Relaxed structures from a DFT study of an As vacancy near the interface of pseudomorphic Al0.25Ga0.75As on GaAs(001)

They can include metastable forms and reference structures, such as a clean host or a free molecule. Learned potentials proposed many of the starting structures, and made any amorphous part.

A periodic cell (Al12As95Ga84, charge -2, net moment 1 μB), relaxed in r2SCAN:
191
Lattice="11.3359 0 0 0 11.3359 0 0 0 34.0223" pbc="T T T"
As 1.424 1.425 0.695
As 7.091 1.424 0.694
As 4.262 4.263 0.694
As 9.931 4.263 0.694
As 1.424 7.092 0.693
As 7.092 7.092 0.694
As 4.264 9.931 0.696
As 9.931 9.931 0.693
Ga 2.836 0.003 2.117
Ga 8.504 0.003 2.117
Ga 0.002 2.837 2.117
Ga 5.67 2.836 2.117
Ga 2.836 5.67 2.117
Ga 8.504 5.671 2.117
Ga 0.003 8.505 2.116
Ga 5.671 8.504 2.117
As 4.251 1.417 3.535
As 9.919 1.418 3.534
As 1.416 4.252 3.535
As 7.084 4.252 3.534
As 4.252 7.085 3.534
As 9.919 7.085 3.534
As 1.416 9.92 3.535
As 7.084 9.92 3.535
Ga 2.826 2.827 4.959
Ga 8.495 2.829 4.958
Ga 5.661 5.662 4.959
Ga 11.329 5.662 4.958
Ga 2.828 8.496 4.958
Ga 8.495 8.496 4.958
Ga 5.66 11.329 4.96
Ga 11.329 11.331 4.958
As 1.406 1.409 6.374
As 7.075 1.41 6.371
As 4.241 4.243 6.371
As 9.909 4.244 6.373
As 1.408 7.077 6.371
As 7.076 7.078 6.373
As 4.241 9.91 6.375
As 9.909 9.912 6.371
Ga 5.651 2.819 7.799
Ga 11.319 2.821 7.803
Ga 2.818 5.654 7.8
Ga 8.486 5.655 7.802
Ga 5.653 8.487 7.803
Ga 11.32 8.489 7.796
Ga 2.815 11.319 7.803
Ga 8.485 11.322 7.8
As 4.231 1.4 9.208
As 9.898 1.402 9.212
As 1.4 4.237 9.211
As 7.065 4.234 9.209
As 4.232 7.067 9.212
As 9.903 7.073 9.209
As 1.393 9.899 9.213
As 7.067 9.905 9.211
Ga 2.808 2.809 10.643
Ga 8.472 2.811 10.644
Ga 5.641 5.641 10.644
Ga 11.315 5.652 10.641
Ga 2.808 8.476 10.645
Ga 8.483 8.484 10.642
Ga 5.639 11.313 10.642
Ga 11.307 11.313 10.645
As 1.392 1.386 12.047
As 9.894 4.23 12.04
As 7.06 7.064 12.04
As 4.217 9.898 12.046
As 7.047 1.396 12.052
As 4.226 4.217 12.053
As 1.396 7.057 12.059
As 9.886 9.902 12.06
Ga 5.619 2.788 13.506
Ga 11.301 2.802 13.47
Ga 2.803 5.619 13.495
Ga 8.472 5.642 13.471
Ga 5.631 8.471 13.471
Ga 11.325 8.495 13.488
Ga 2.801 11.307 13.499
Ga 8.448 11.31 13.495
As 4.205 1.377 14.925
As 9.877 1.398 14.875
As 1.399 4.172 14.893
As 7.053 4.222 14.879
As 4.225 7.048 14.878
As 9.892 7.064 14.862
As 1.393 9.899 14.911
As 7 9.904 14.893
Ga 0.005 0.055 16.337
Ga 8.456 2.799 16.317
Ga 5.627 5.623 16.315
Ga 11.315 5.623 16.264
Ga 2.88 8.511 16.343
Ga 8.45 8.485 16.266
Ga 2.732 2.708 16.412
Ga 5.535 11.239 16.409
As 1.401 7.035 17.64
As 9.868 9.907 17.633
As 7.023 1.387 17.719
As 4.223 4.193 17.723
As 9.894 4.237 17.693
As 7.063 7.06 17.692
As 1.462 1.221 17.889
As 4.051 9.968 17.895
Ga 0.034 2.801 19.05
Ga 0.045 8.557 19.009
Ga 2.816 5.657 19.107
Ga 8.502 5.673 19.119
Ga 5.626 8.528 19.054
Ga 8.488 11.315 19.1
Ga 5.579 2.739 19.21
As 4.085 1.254 20.428
Ga 1.438 9.921 20.432
As 9.905 1.453 20.5
As 1.423 4.23 20.531
As 7.072 4.242 20.51
As 4.28 7.076 20.51
As 9.954 7.122 20.476
As 7.063 9.922 20.527
Al 0.073 0.136 21.918
Al 5.645 0.1 21.877
Ga 2.944 2.81 21.879
Ga 8.513 2.871 21.943
Al 0.039 5.712 21.896
Al 5.702 5.685 21.94
Ga 8.539 8.536 21.898
Ga 2.945 8.619 21.903
As 9.96 4.297 23.345
As 7.125 7.119 23.349
As 1.472 7.151 23.303
As 9.991 9.968 23.303
As 7.109 1.435 23.353
As 1.471 1.496 23.382
As 4.278 4.282 23.357
As 4.344 9.972 23.386
Ga 8.554 0.032 24.741
Ga 2.866 5.719 24.742
Ga 0.042 8.534 24.733
Ga 2.868 0.025 24.759
Ga 0.038 2.891 24.777
Ga 5.697 2.862 24.76
Ga 8.534 5.698 24.76
Ga 5.728 8.538 24.781
As 4.281 1.446 26.2
As 9.955 1.452 26.192
As 1.456 4.307 26.203
As 7.116 4.278 26.196
As 4.286 7.119 26.194
As 9.957 7.122 26.184
As 1.446 9.944 26.192
As 7.147 9.954 26.204
Al 0.03 0.026 27.598
Al 5.703 0.027 27.598
Ga 2.864 2.866 27.605
Ga 8.529 2.858 27.606
Al 0.028 5.707 27.604
Al 5.694 5.693 27.6
Ga 2.862 8.53 27.605
Ga 8.545 8.528 27.612
As 1.44 1.441 29.03
As 7.108 1.438 29.037
As 4.281 4.28 29.037
As 9.948 4.281 29.031
As 1.441 7.112 29.039
As 7.111 7.106 29.03
As 4.284 9.948 29.03
As 9.956 9.949 29.04
Ga 2.857 0.022 30.445
Ga 8.524 0.019 30.45
Ga 0.02 2.854 30.446
Ga 2.854 5.688 30.45
Ga 8.522 5.687 30.447
Ga 5.69 8.521 30.446
Ga 5.689 2.853 30.451
Ga 0.026 8.525 30.456
As 4.269 1.435 31.879
As 9.937 1.436 31.878
As 1.435 4.268 31.878
As 7.104 4.268 31.879
As 4.27 7.104 31.878
As 9.937 7.103 31.878
As 1.441 9.94 31.881
As 7.104 9.935 31.878
Al 0.012 0.013 33.291
Al 5.68 0.01 33.29
Ga 2.845 2.845 33.297
Ga 8.514 2.845 33.297
Al 0.011 5.679 33.29
Al 5.679 5.679 33.291
Ga 2.848 8.514 33.298
Ga 8.514 8.512 33.297

A periodic cell (Al12As95Ga84, charge -1), relaxed in r2SCAN:
191
Lattice="11.3359 0 0 0 11.3359 0 0 0 34.0223" pbc="T T T"
As 1.414 1.413 0.684
As 7.083 1.414 0.685
As 4.255 4.254 0.684
As 9.92 4.252 0.685
As 1.414 7.082 0.684
As 7.081 7.081 0.684
As 4.251 9.919 0.682
As 9.924 9.922 0.682
Ga 2.834 -0.001 2.11
Ga 8.503 0 2.11
Ga 0 2.833 2.11
Ga 5.669 2.834 2.111
Ga 2.834 5.668 2.111
Ga 8.502 5.668 2.111
Ga 0 8.502 2.11
Ga 5.667 8.502 2.11
As 4.251 1.417 3.533
As 9.919 1.417 3.535
As 1.416 4.252 3.534
As 7.084 4.252 3.534
As 4.251 7.085 3.535
As 9.919 7.085 3.533
As 1.416 9.92 3.534
As 7.084 9.92 3.534
Ga 0 0.001 4.96
Ga 5.667 0.001 4.96
Ga 2.834 2.835 4.959
Ga 8.502 2.835 4.959
Ga 0 5.67 4.96
Ga 5.668 5.669 4.96
Ga 2.834 8.504 4.96
Ga 8.503 8.503 4.96
As 1.416 1.419 6.381
As 7.084 1.419 6.381
As 4.252 4.252 6.381
As 9.918 4.254 6.381
As 1.417 7.087 6.382
As 7.085 7.086 6.381
As 4.248 9.922 6.383
As 9.921 9.92 6.383
Ga 2.83 0.004 7.813
Ga 8.502 0.003 7.807
Ga -0.001 2.837 7.807
Ga 5.669 2.837 7.811
Ga 2.835 5.67 7.807
Ga 8.501 5.671 7.811
Ga 0.004 8.505 7.813
Ga 5.669 8.505 7.807
As 4.25 1.421 9.23
As 9.917 1.421 9.227
As 1.417 4.254 9.225
As 7.085 4.255 9.233
As 4.253 7.087 9.227
As 9.918 7.088 9.23
As 1.417 9.924 9.239
As 7.085 9.922 9.226
Ga 5.667 0.001 10.657
Ga 11.324 0.005 10.664
Ga 2.831 2.84 10.657
Ga 8.503 2.836 10.661
Ga 0.003 5.671 10.656
Ga 5.667 5.674 10.662
Ga 2.846 8.507 10.662
Ga 8.503 8.509 10.658
As 1.419 1.416 12.072
As 7.083 1.416 12.075
As 4.244 4.261 12.078
As 9.926 4.25 12.076
As 1.414 7.098 12.068
As 7.087 7.094 12.077
As 4.271 9.916 12.088
As 9.899 9.931 12.088
Ga 8.468 -0.001 13.539
Ga 0.003 2.827 13.508
Ga 5.66 2.831 13.495
Ga 2.83 5.692 13.505
Ga 8.51 5.679 13.496
Ga 0.005 8.523 13.5
Ga 5.7 8.513 13.539
Ga 2.831 11.327 13.499
As 4.25 1.402 14.907
As 9.925 1.397 14.925
As 1.417 4.264 14.91
As 7.086 4.255 14.891
As 4.243 7.117 14.927
As 9.92 7.112 14.909
As 1.419 9.924 14.927
As 7.083 9.925 15.018
Ga 2.837 2.825 16.313
Ga 8.491 2.823 16.311
Ga 5.679 5.688 16.307
Ga 11.33 5.695 16.324
Ga 2.842 8.537 16.393
Ga 8.596 8.53 16.431
Ga 0.005 11.324 16.385
Ga 5.564 11.313 16.436
As 1.413 1.449 17.741
As 7.105 1.381 17.732
As 4.295 4.219 17.691
As 9.878 4.293 17.698
As 7.058 7.128 17.734
As 1.432 7.072 17.757
As 10.119 9.846 17.923
As 4.041 10.019 17.939
Ga 5.693 2.814 19.13
Ga 11.308 2.883 19.081
Ga 2.869 5.616 19.086
Ga 8.473 5.695 19.128
Ga 5.603 8.549 19.131
Ga 8.555 11.299 19.133
Ga 2.406 0.083 19.594
Ga 0.367 8.435 19.558
As 9.964 1.416 20.51
As 4.251 1.455 20.541
As 1.422 4.248 20.534
As 7.088 4.25 20.537
As 4.207 7.08 20.511
As 7.086 9.918 20.541
As 9.915 7.045 20.557
Al 0.395 0.026 21.565
Ga 2.399 8.432 21.569
Ga 8.499 2.791 21.945
Al 5.67 5.7 21.938
Ga 8.559 8.532 21.941
Al 5.604 11.307 21.925
Ga 2.883 2.878 21.967
Al 11.291 5.605 21.962
As 4.051 9.834 23.149
As 10.123 10.002 23.154
As 1.441 1.424 23.317
As 7.066 1.369 23.333
As 1.375 7.036 23.344
As 7.097 7.117 23.336
As 9.884 4.208 23.378
As 4.292 4.287 23.379
Ga 5.572 8.519 24.648
Ga 11.33 8.523 24.701
Ga 2.843 11.306 24.694
Ga 8.597 11.316 24.651
Ga 5.686 2.816 24.764
Ga 11.332 2.8 24.751
Ga 2.843 5.68 24.764
Ga 8.486 5.677 24.764
As 7.087 9.917 26.064
As 4.247 1.392 26.154
As 9.922 1.392 26.175
As 1.417 4.238 26.166
As 7.086 4.246 26.189
As 4.249 7.106 26.176
As 9.919 7.105 26.156
As 1.419 9.916 26.158
Ga 8.467 8.503 27.549
Al 5.699 11.326 27.538
Ga 2.833 2.816 27.579
Ga 8.508 2.824 27.591
Al 0 5.674 27.567
Al 5.661 5.672 27.583
Ga 2.828 8.514 27.59
Al 0.006 11.317 27.583
As 1.414 1.404 29.012
As 7.082 1.404 29.005
As 4.248 4.247 29.005
As 9.929 4.255 29.005
As 1.412 7.08 29.008
As 7.079 7.083 29.007
As 4.274 9.928 28.994
As 9.902 9.911 28.995
Ga 0.004 2.832 30.429
Ga 5.667 2.829 30.424
Ga 2.83 5.664 30.428
Ga 8.503 5.667 30.424
Ga 5.667 8.502 30.429
Ga 11.323 8.497 30.421
Ga 2.847 11.333 30.424
Ga 8.502 11.33 30.428
As 1.417 9.915 31.847
As 4.253 1.417 31.861
As 9.918 1.416 31.857
As 1.417 4.248 31.862
As 7.085 4.248 31.854
As 4.249 7.083 31.857
As 9.916 7.082 31.861
As 7.085 9.916 31.862
Ga 2.835 2.833 33.285
Ga 8.502 2.833 33.282
Al -0.001 5.666 33.279
Al 5.668 5.666 33.274
Ga 2.83 8.5 33.279
Ga 8.501 8.5 33.285
Al 0.004 11.334 33.271
Al 5.669 11.335 33.279

A periodic cell (Al12As95Ga84, charge -1), relaxed in r2SCAN:
191
Lattice="11.3359 0 0 0 11.3359 0 0 0 34.0223" pbc="T T T"
As 1.422 1.408 0.689
As 7.089 1.41 0.692
As 4.26 4.249 0.691
As 9.927 4.248 0.691
As 1.419 7.077 0.693
As 7.088 7.077 0.69
As 4.258 9.916 0.69
As 9.928 9.916 0.69
Ga 0.005 2.83 2.11
Ga 5.673 2.832 2.112
Ga 2.839 5.665 2.112
Ga 8.506 5.665 2.112
Ga 0.004 8.499 2.113
Ga 5.672 8.499 2.111
Ga 2.839 11.333 2.112
Ga 8.508 11.332 2.112
As 4.251 1.419 3.534
As 9.919 1.419 3.534
As 1.416 4.254 3.534
As 7.084 4.254 3.534
As 4.251 7.088 3.534
As 9.919 7.087 3.535
As 1.416 9.922 3.534
As 7.084 9.922 3.534
Ga -0.001 0.005 4.954
Ga 5.666 0.005 4.955
Ga 2.833 2.84 4.953
Ga 8.501 2.838 4.954
Ga 5.667 5.673 4.954
Ga 11.334 5.672 4.955
Ga 2.833 8.508 4.955
Ga 8.5 8.506 4.954
As 1.41 1.429 6.373
As 7.079 1.427 6.375
As 4.245 4.261 6.375
As 9.912 4.261 6.375
As 1.411 7.096 6.375
As 7.078 7.095 6.375
As 4.243 9.93 6.377
As 9.913 9.929 6.374
Ga 2.824 0.016 7.798
Ga 8.495 0.011 7.796
Ga 5.661 2.847 7.798
Ga 11.329 2.846 7.797
Ga 2.827 5.681 7.797
Ga 8.493 5.68 7.798
Ga 5.66 8.514 7.797
Ga 11.329 8.515 7.798
As 4.238 1.437 9.217
As 9.907 1.434 9.216
As 1.406 4.269 9.214
As 7.072 4.269 9.218
As 4.239 7.103 9.217
As 9.905 7.103 9.215
As 1.402 9.942 9.218
As 7.073 9.936 9.214
Ga 5.655 0.019 10.637
Ga 11.315 0.02 10.648
Ga 2.821 2.858 10.642
Ga 8.488 2.851 10.639
Ga 5.653 5.687 10.644
Ga 11.324 5.689 10.636
Ga 2.823 8.53 10.637
Ga 8.488 8.521 10.641
As 1.395 7.122 12.045
As 1.403 1.441 12.056
As 7.064 1.439 12.055
As 4.23 4.28 12.064
As 9.903 4.274 12.051
As 7.066 7.11 12.06
As 4.242 9.942 12.059
As 9.886 9.946 12.067
Ga 2.826 0.031 13.483
Ga 8.456 0.021 13.501
Ga 5.647 2.853 13.483
Ga 11.317 2.858 13.477
Ga 2.814 5.722 13.476
Ga 8.481 5.687 13.477
Ga 5.656 8.528 13.496
Ga 11.316 8.533 13.479
As 4.236 1.444 14.906
As 9.895 1.438 14.886
As 1.399 4.299 14.872
As 7.062 4.276 14.891
As 4.227 7.13 14.912
As 9.889 7.117 14.891
As 1.406 9.945 14.886
As 7.026 9.961 14.946
Ga 0.026 0.062 16.3
Ga 8.473 2.848 16.311
Ga 2.819 2.889 16.299
Ga 5.649 5.7 16.318
Ga 11.295 5.679 16.3
Ga 8.461 8.519 16.325
Ga 5.558 0.007 16.42
Ga 2.846 8.591 16.351
As 7.079 1.423 17.734
As 1.416 1.49 17.688
As 4.249 4.281 17.73
As 9.876 4.283 17.722
As 1.448 7.079 17.708
As 9.924 9.972 17.717
As 7.023 7.138 17.753
As 4.061 10.034 17.904
Ga 11.133 8.287 18.969
Ga 5.666 2.846 19.147
Ga 11.297 2.831 19.109
Ga 8.441 5.676 19.135
Ga 8.51 0.035 19.186
Ga 2.853 5.682 19.195
Ga 5.556 8.548 19.173
Ga 2.42 0.065 19.483
As 4.254 1.427 20.523
As 1.425 4.217 20.542
As 7.079 9.917 20.549
As 10.09 1.276 20.57
As 7.089 4.245 20.57
As 9.893 7.048 20.598
As 4.101 7.216 20.633
Al 0.671 10.98 21.533
Ga 8.578 2.741 21.929
Al 5.632 5.731 21.94
Ga 2.39 8.746 21.92
Al 5.637 11.332 21.948
Ga 2.895 2.829 21.976
Al 0.043 5.628 21.977
Ga 8.542 8.569 21.999
As 10.135 9.981 23.205
As 1.474 1.307 23.27
As 7.114 1.374 23.348
As 4.207 9.875 23.316
As 9.937 4.205 23.352
As 4.299 4.262 23.38
As 1.427 7.023 23.416
As 7.115 7.085 23.353
Ga 0.032 2.733 24.703
Ga 5.661 8.492 24.742
Ga 11.323 8.478 24.743
Ga 8.608 11.279 24.679
Ga 5.715 2.811 24.767
Ga 2.857 5.627 24.804
Ga 8.522 5.644 24.767
Ga 2.89 11.323 24.766
As 7.133 9.901 26.139
As 4.29 1.404 26.2
As 9.945 1.375 26.174
As 1.429 4.171 26.172
As 7.112 4.233 26.2
As 4.271 7.072 26.201
As 9.929 7.066 26.196
As 1.438 9.896 26.174
Ga 2.856 2.8 27.614
Ga 8.536 2.806 27.596
Al 0.022 5.626 27.574
Al 5.686 5.653 27.605
Ga 2.846 8.493 27.602
Ga 8.506 8.479 27.598
Al 0.029 11.303 27.591
Al 5.719 11.311 27.576
As 1.432 1.384 29.033
As 7.109 1.393 29.023
As 4.269 4.237 29.029
As 9.945 4.232 29.024
As 1.429 7.053 29.013
As 7.095 7.066 29.035
As 4.285 9.91 29.015
As 9.935 9.901 29.02
Ga 0.02 2.814 30.444
Ga 5.687 2.815 30.439
Ga 8.521 5.649 30.441
Ga 2.848 5.653 30.443
Ga 0.013 8.477 30.432
Ga 5.68 8.489 30.445
Ga 2.859 11.314 30.442
Ga 8.524 11.317 30.443
As 4.265 1.405 31.871
As 9.932 1.404 31.874
As 1.43 4.238 31.873
As 7.098 4.237 31.87
As 4.26 7.074 31.873
As 9.931 7.071 31.871
As 1.43 9.899 31.865
As 7.098 9.908 31.873
Ga 2.847 2.824 33.29
Ga 8.513 2.823 33.291
Al 0.011 5.657 33.286
Al 5.679 5.657 33.283
Ga 2.842 8.49 33.292
Ga 8.513 8.491 33.29
Al 0.015 11.321 33.281
Al 5.68 11.326 33.286

A periodic cell (Al12As95Ga84, net moment 1 μB), relaxed in r2SCAN:
191
Lattice="11.3359 0 0 0 11.3359 0 0 0 34.0223" pbc="T T T"
As 1.414 1.405 0.691
As 7.082 1.407 0.694
As 4.253 4.246 0.692
As 9.92 4.245 0.694
As 1.414 7.075 0.693
As 7.081 7.074 0.693
As 4.253 9.914 0.693
As 9.922 9.913 0.692
Ga 0 2.828 2.114
Ga 5.668 2.829 2.115
Ga 2.834 5.663 2.114
Ga 8.502 5.663 2.115
Ga 0 8.497 2.115
Ga 5.668 8.497 2.115
Ga 2.834 11.331 2.115
Ga 8.503 11.331 2.114
As 4.248 1.416 3.535
As 9.916 1.416 3.535
As 1.413 4.251 3.535
As 7.081 4.251 3.535
As 4.248 7.084 3.535
As 9.916 7.084 3.535
As 1.413 9.919 3.535
As 7.082 9.919 3.535
Ga 5.665 0.003 4.954
Ga 11.333 0.002 4.954
Ga 2.832 2.836 4.954
Ga 8.499 2.836 4.953
Ga 5.665 5.67 4.954
Ga 11.333 5.671 4.955
Ga 2.83 8.504 4.954
Ga 8.499 8.504 4.953
As 1.412 1.423 6.373
As 7.079 1.424 6.375
As 4.246 4.258 6.374
As 9.913 4.257 6.374
As 1.411 7.093 6.376
As 7.079 7.091 6.374
As 4.245 9.925 6.374
As 9.913 9.926 6.374
Ga 2.829 0.009 7.794
Ga 8.497 0.01 7.793
Ga 5.663 2.845 7.794
Ga 11.332 2.843 7.792
Ga 2.829 5.678 7.793
Ga 8.497 5.677 7.794
Ga 5.662 8.511 7.792
Ga 11.329 8.514 7.796
As 4.242 1.431 9.214
As 9.912 1.431 9.213
As 1.409 4.264 9.211
As 7.077 4.266 9.216
As 4.244 7.098 9.214
As 9.909 7.099 9.215
As 1.407 9.936 9.218
As 7.076 9.931 9.211
Ga 5.66 0.015 10.629
Ga 11.328 0.024 10.64
Ga 2.826 2.852 10.633
Ga 8.498 2.851 10.633
Ga 5.661 5.687 10.636
Ga 11.329 5.683 10.63
Ga 2.824 8.516 10.632
Ga 8.49 8.518 10.634
As 7.076 1.435 12.047
As 4.238 9.94 12.049
As 1.404 1.452 12.063
As 4.239 4.272 12.054
As 9.911 4.274 12.053
As 1.407 7.098 12.052
As 7.072 7.108 12.061
As 9.908 9.936 12.051
Ga 2.82 0.022 13.464
Ga 8.495 0.023 13.466
Ga 5.665 2.858 13.463
Ga 11.33 2.881 13.491
Ga 2.825 5.689 13.479
Ga 8.498 5.692 13.475
Ga 5.646 8.526 13.477
Ga 11.321 8.515 13.469
As 4.237 1.446 14.879
As 9.912 1.444 14.884
As 1.394 4.318 14.933
As 7.076 4.276 14.885
As 4.226 7.112 14.904
As 9.911 7.106 14.902
As 1.406 9.935 14.877
As 7.079 9.937 14.886
Ga 5.675 0.042 16.282
Ga 2.838 2.882 16.297
Ga 8.501 2.867 16.3
Ga 5.657 5.692 16.303
Ga 2.769 8.498 16.326
Ga 8.494 8.519 16.318
Ga 11.298 11.32 16.286
Ga 0.002 5.771 16.398
As 1.375 1.436 17.694
As 7.068 1.458 17.711
As 4.224 4.305 17.732
As 9.923 4.266 17.73
As 7.073 7.095 17.725
As 4.271 9.893 17.694
As 9.906 9.936 17.729
As 1.344 7.255 17.879
Ga 3.066 0.233 18.914
Ga 8.496 0.032 19.103
Ga 5.679 2.896 19.121
Ga 2.803 5.743 19.146
Ga 8.512 5.691 19.137
Ga 11.316 2.838 19.168
Ga 5.67 8.494 19.175
Ga 0.023 8.847 19.462
As 1.42 4.259 20.545
As 9.929 7.107 20.545
As 7.114 9.914 20.542
As 10.011 1.297 20.551
As 4.287 1.449 20.578
As 7.108 4.256 20.559
As 4.167 7.176 20.59
Al 0.2 10.881 21.646
Ga 8.558 2.772 21.949
Al 5.624 5.678 21.95
Ga 2.661 8.724 21.927
Ga 2.779 2.803 21.979
Al 11.329 5.677 21.952
Ga 8.494 8.453 21.982
Al 5.691 11.299 21.961
As 1.37 1.23 23.223
As 1.423 7.093 23.348
As 9.979 9.874 23.31
As 7.101 1.395 23.358
As 4.243 4.219 23.357
As 9.941 4.222 23.355
As 7.066 7.041 23.379
As 4.269 9.911 23.381
Ga 0.018 2.729 24.699
Ga 8.552 11.309 24.738
Ga 5.675 2.812 24.78
Ga 8.508 5.627 24.782
Ga 2.838 5.654 24.767
Ga 5.674 8.471 24.793
Ga 11.331 8.46 24.785
Ga 2.837 11.329 24.761
As 1.416 4.189 26.145
As 4.25 1.399 26.194
As 9.935 1.385 26.185
As 7.089 4.223 26.203
As 9.917 7.05 26.204
As 4.247 7.062 26.204
As 1.424 9.895 26.188
As 7.12 9.898 26.176
Ga 2.838 2.819 27.611
Ga 8.513 2.804 27.613
Al 0.009 5.615 27.584
Al 5.671 5.647 27.614
Ga 2.83 8.484 27.619
Ga 8.51 8.478 27.622
Al 0.013 11.307 27.606
Al 5.684 11.311 27.59
As 1.419 1.396 29.029
As 7.086 1.388 29.027
As 4.255 4.236 29.034
As 9.929 4.227 29.029
As 1.412 7.045 29.018
As 7.084 7.063 29.035
As 4.265 9.903 29.023
As 9.93 9.901 29.034
Ga 5.673 2.814 30.449
Ga 8.508 5.648 30.449
Ga 0.005 8.474 30.447
Ga 2.843 11.319 30.446
Ga 0.006 2.812 30.454
Ga 2.836 5.651 30.453
Ga 5.67 8.486 30.454
Ga 8.507 11.315 30.453
As 4.253 1.403 31.875
As 9.919 1.402 31.876
As 1.419 4.235 31.876
As 7.088 4.235 31.872
As 4.25 7.072 31.875
As 9.92 7.069 31.875
As 1.422 9.9 31.867
As 7.087 9.904 31.877
Ga 2.837 2.822 33.297
Ga 8.504 2.822 33.298
Al 0.002 5.655 33.292
Al 5.67 5.656 33.288
Ga 2.836 8.491 33.298
Ga 8.504 8.489 33.298
Al 0.005 11.32 33.286
Al 5.671 11.324 33.291

A periodic cell (Al12As95Ga84, net moment 1 μB), relaxed in r2SCAN:
191
Lattice="11.3359 0 0 0 11.3359 0 0 0 34.0223" pbc="T T T"
As 1.417 1.412 0.688
As 7.086 1.414 0.691
As 4.257 4.254 0.69
As 9.924 4.253 0.691
As 1.418 7.082 0.69
As 7.085 7.081 0.69
As 4.256 9.921 0.691
As 9.926 9.921 0.688
Ga 2.834 0 2.115
Ga 8.504 0 2.115
Ga 0.001 2.833 2.115
Ga 5.669 2.835 2.115
Ga 2.835 5.669 2.116
Ga 8.502 5.668 2.115
Ga 0.001 8.503 2.115
Ga 5.669 8.502 2.115
As 4.247 1.421 3.534
As 9.915 1.421 3.535
As 1.412 4.256 3.535
As 7.08 4.257 3.535
As 4.247 7.09 3.536
As 9.915 7.09 3.534
As 1.412 9.925 3.535
As 7.08 9.925 3.535
Ga 5.66 0.006 4.958
Ga 11.33 0.006 4.957
Ga 2.828 2.84 4.957
Ga 8.495 2.84 4.957
Ga 5.662 5.674 4.957
Ga 11.329 5.675 4.958
Ga 2.827 8.508 4.957
Ga 8.496 8.508 4.956
As 1.405 1.427 6.377
As 7.073 1.428 6.377
As 4.24 4.261 6.376
As 9.907 4.262 6.377
As 1.405 7.097 6.378
As 7.074 7.095 6.376
As 4.237 9.93 6.379
As 9.908 9.93 6.376
Ga 2.817 0.012 7.803
Ga 8.488 0.011 7.798
Ga 5.654 2.846 7.8
Ga 11.322 2.846 7.798
Ga 2.821 5.679 7.798
Ga 8.488 5.68 7.801
Ga 5.654 8.513 7.798
Ga 11.322 8.516 7.802
As 4.231 1.435 9.219
As 9.899 1.434 9.217
As 1.399 4.267 9.216
As 7.066 4.268 9.223
As 4.234 7.1 9.218
As 9.899 7.103 9.219
As 1.394 9.939 9.228
As 7.067 9.935 9.216
Ga 5.646 0.015 10.637
Ga 8.483 2.849 10.642
Ga 2.812 2.853 10.642
Ga 5.646 5.686 10.646
Ga 11.318 5.687 10.637
Ga 2.815 8.517 10.641
Ga 8.48 8.521 10.642
Ga 11.307 0.024 10.651
As 1.39 1.447 12.067
As 7.058 1.434 12.057
As 4.221 4.274 12.066
As 9.898 4.274 12.056
As 1.393 7.104 12.059
As 7.058 7.111 12.065
As 4.228 9.939 12.058
As 9.882 9.943 12.069
Ga 2.802 0.016 13.476
Ga 8.452 0.018 13.498
Ga 5.639 2.849 13.476
Ga 11.313 2.874 13.493
Ga 2.804 5.692 13.493
Ga 8.482 5.692 13.474
Ga 5.639 8.528 13.492
Ga 11.316 8.531 13.476
As 4.215 1.433 14.893
As 9.892 1.439 14.887
As 1.385 4.297 14.934
As 7.056 4.276 14.882
As 4.21 7.123 14.912
As 9.896 7.117 14.889
As 1.395 9.937 14.901
As 7.024 9.948 14.939
Ga 11.309 0.027 16.307
Ga 2.807 2.84 16.321
Ga 8.472 2.857 16.293
Ga 5.638 5.694 16.297
Ga 8.485 8.524 16.315
Ga 5.562 0.013 16.373
Ga 11.315 5.755 16.356
Ga 2.802 8.536 16.361
As 1.394 1.412 17.738
As 7.043 1.442 17.703
As 4.223 4.279 17.715
As 9.886 4.291 17.7
As 7.048 7.113 17.715
As 9.915 9.939 17.728
As 1.355 7.211 17.831
As 4.096 9.985 17.858
Ga 8.483 0.031 19.087
Ga 5.636 2.847 19.122
Ga 11.301 2.855 19.082
Ga 2.771 5.678 19.111
Ga 8.479 5.695 19.119
Ga 5.649 8.567 19.111
Ga 0.024 8.74 19.371
Ga 2.537 11.298 19.431
As 4.236 1.415 20.532
As 9.979 1.36 20.495
As 1.418 4.221 20.535
As 7.113 4.219 20.527
As 4.278 7.056 20.499
As 9.915 7.09 20.532
As 7.112 9.918 20.535
Al 0.301 11.083 21.462
Al 5.692 0.015 21.903
Ga 8.557 2.782 21.935
Al 11.326 5.644 21.903
Ga 2.852 2.81 21.968
Al 5.709 5.634 21.954
Ga 8.536 8.495 21.964
Ga 3.064 8.276 22.17
As 1.397 1.282 23.215
As 10.08 9.95 23.196
As 7.114 1.393 23.348
As 9.945 4.227 23.349
As 4.276 4.239 23.366
As 1.393 7.04 23.376
As 7.106 7.07 23.362
As 4.298 9.947 23.377
Ga 0.028 2.742 24.692
Ga 8.609 11.312 24.681
Ga 2.811 0.007 24.756
Ga 5.699 2.814 24.774
Ga 2.869 5.631 24.799
Ga 8.526 5.644 24.773
Ga 5.712 8.474 24.798
Ga 11.335 8.532 24.751
As 7.16 9.92 26.147
As 4.264 1.397 26.176
As 9.949 1.392 26.173
As 1.423 4.187 26.153
As 7.107 4.234 26.195
As 4.266 7.077 26.204
As 9.944 7.079 26.173
As 1.436 9.904 26.191
Ga 2.855 2.814 27.608
Ga 8.528 2.812 27.603
Al 0.023 5.639 27.573
Al 5.689 5.652 27.61
Ga 2.848 8.494 27.623
Ga 8.527 8.486 27.606
Al 0.02 11.321 27.603
Al 5.707 11.318 27.571
As 1.43 1.401 29.026
As 7.099 1.398 29.016
As 4.267 4.241 29.025
As 9.943 4.242 29.015
As 1.425 7.057 29.015
As 7.1 7.074 29.024
As 4.286 9.917 29.013
As 9.939 9.911 29.026
Ga 0.016 2.825 30.447
Ga 5.684 2.82 30.444
Ga 2.846 5.656 30.448
Ga 8.52 5.656 30.443
Ga 0.013 8.484 30.444
Ga 5.684 8.493 30.448
Ga 2.857 11.327 30.443
Ga 8.515 11.324 30.448
As 4.263 1.412 31.871
As 9.928 1.412 31.868
As 1.427 4.244 31.872
As 7.097 4.243 31.865
As 4.26 7.08 31.868
As 9.928 7.077 31.87
As 1.432 9.908 31.861
As 7.096 9.912 31.872
Ga 2.842 2.829 33.297
Ga 8.51 2.829 33.295
Al 0.008 5.662 33.29
Al 5.677 5.662 33.285
Ga 2.842 8.496 33.295
Ga 8.51 8.496 33.297
Al 0.011 11.328 33.282
Al 5.676 11.331 33.29
